Calculated properties

[one-shot HSE06 on r2SCAN+rVV10 orbitals and geometries] unsupported 6-cation-layer (111) slab cleaved from ferroelectric o-ZrO₂ (Pca21), polar axis c, with 1 × (OH⁻ added on the positive face and H⁺ added on the negative face), doped with 1 Ti for Zr per 46 Å² cell, dopants in the middle layers (remark: not checked against measurements): energy of solution of rutile TiO₂ with formation of monoclinic ZrO₂ = 0.480 eV per Ti
[DFT (PBEsol)] rs-MgO (16-f.u. supercell, 8 Mg replaced with Zn), one quasi-random cell, stress-free, space group P1, pseudocubic axes a ≤ b ≤ c (remark: the same calculation in PBEsol on the r2SCAN+rVV10 structure missed its lab check): a-axis high-frequency permittivity ε∞ = 4.15, electronic dielectric constant ε∞ along b = 4.14, optical-frequency dielectric constant for E ∥ c = 4.14
[HISS] N_3≡As configuration, As substituting for the dangling-bond Si, near the interface of Si₃N₄ on the polar Al₀.₂₅Ga₀.₇₅N faces, 5.1 Å into the amorphous Si3N4 from interface 2, the N face, (000-1), of Al0.25Ga0.75N against Si3N4 (remark: one site in one model; the same calculation in HSE06 missed its lab check): 0/-1 CTL relative to the Al₀.₂₅Ga₀.₇₅N VBM = 3.52 eV, -1/-2 CTL relative to the Al₀.₂₅Ga₀.₇₅N VBM = 4.13 eV
[LC-ωPBE-D3(BJ)/SMD//B3LYP-D4] rupture of the Si-N bond of Si(NHSiH₃)(OH)₂-NHSiH₃ (cluster model of silicon nitride) in aqueous solution by the anion HO₂⁻ with its O-O bond kept, 3 further explicit waters, etchant at 1 mol/L, associative path (remark: this method missed its lab check; ωB97M-V's Si-N barriers are far below those from measured etch rates): maximum Gibbs energy rise from the reactants or any minimum to a later transition state at 25 °C = 59.2 kJ mol⁻¹, log10 k (Eyring, per bond, k in s⁻¹, 25 °C, 1 M etchant) = 2.4